Computed values

## MgMnC2O6 (space group R-3), N substituting for O, 1 in 18
DFT-r2SCAN results
a-axis length: 4.674 Å
unit cell dimension c: 15.21 Å
average distance from the impurity site to its closest neighbour: 1.312 Å
change in average atomic volume: -1.240 %

## Na₅InS₄ (space group P2₁/m), Zn_In defect, 1 in 4
DD-r2SCANH results
computed largest gap near E_F: 2.778 eV
net magnetic moment of the simulation cell (spin only): 1 μB
highest spin magnetic moment among all atomic sites: 0.278 μB

## EuS₂ (space group Immm)
DFT-r2SCAN results
remark: doubtful: it includes the strain energy of another functional's geometry
formation energy per atom: -1.64 eV per atom

## NaSO₄ (001) surface (space group P1̄), 5.8 Å film
SOGGA results
ionization potential (IP): 6.91 eV

## LaY₅Bi₆ (space group C2/m)
optB88-vdW results
DOS near E_F (about ±0.4 eV): 0.160 states/eV per atom

## Ba₅V₅O₁₄ (space group P3̄m1)
DFT-PBEsol results
DOS near E_F (about ±0.4 eV): 0.389 states/eV per atom
spin polarization around the Fermi energy: 51.00 %
highest spin magnetic moment among all atomic sites: 1.379 μB

## Hf₂TaS₂Se₄ (space group P3m1), neutral V_S defect (next to 3 Ta), 36-atom cell
mBEEF results
DOS near E_F (about ±0.4 eV): 0.221 states/eV per atom

## CdHgZn₂Te₄ (space group Cm)
PET-OMat-S (machine-learned potential) results
remark: without LO-TO splitting
highest Γ-point phonon frequency: 164 cm^-1